DFT results

* Ti3Si2 (P4/mbm), neutral N interstitial, 30-atom cell, Ti-rich: r2SCAN defect formation energy -2.50 eV
* GaScN₂ (#8): HISS computed band gap 3.69 eV
* hexagonal Ni₃N, Zn replacing Ni (Zn_Ni), site fraction 1/18: r2SCAN substitution energy 0.19 eV
* PtLaGe₂ (0 0 1) (#63), 8.8 Å thick layer: SG4 work function 3.77 eV
* Cu₃Au₄ (#139): PBEsol energy of formation -0.03 eV per atom
* CoFe₂Mn (1 1 0) (#25), 5.7 Å thick layer: r2SCAN mean distance to the nearest neighbour 2.410 Å, distance between the film's outermost nuclei 4.658 Å, shortest distance between two atoms 2.376 Å
* MnCoPt6Pd2Ni2 (Pm): PBEsol net moment 0.77 μB per atom
* Zn₃Cd₃Te₃SSe₂ (#8): r2SCAN volume 27.9 Å³ per atom
* Zn₃Mg₆Sr₂ (101̄0) (#189), 22.1 Å thick layer: r2SCAN work function 3.24 eV
* Zr8In2C3N3 (P-3m1), Hf substituting for Zr (next to 6 C), 1 in 24: PBEsol substitution energy -0.11 eV
* PtRh₂ (#62), neutral vacant Pt site (Va_Pt), supercell size: 24 atoms, chemical potential limit: Rh-rich: r2SCAN+SOC (remark: doubtful: it includes the strain energy of another functional's geometry) defect formation energy 1.71 eV
* Rh5In6 (Immm), (001) surface, 20.3 Å film: HSE06 density of states within about 0.2 eV of the Fermi level 0.324 states/eV per atom
* LaPt2Au2 (Immm): vdW-DF energy of formation -0.65 eV per atom
* AlCoGe (1 0 0) (#129), 5.8 Å thick layer: r2SCAN surface energy 1.63 J/m²
* InPt₂Ca (#194): PBEsol density of states within about 0.4 eV of the Fermi level 0.408 states/eV per atom
* LuKO₂ (112̄0) (#194), 8.4 Å thick layer: r2SCAN+D3(BJ)-ATM ionization potential 3.21 eV